DFT (LDA) predicts that Sc4AlInN6 [Pm, no. 6] has a formation enthalpy of -1.98 eV per atom.
DFT-PBEsol predicts that HfVO4 [P21/c, no. 14] (remark: doubtful) has a formation enthalpy of -2.90 eV per atom.